DFT results

SiGe7 (P3m1) | DFT-PBEsol | average volume per atom 22.5 Å^3/atom
Ga3InAlN5 (Cm) | mBJ | hole conductivity effective mass (directional harmonic mean) 0.669 m0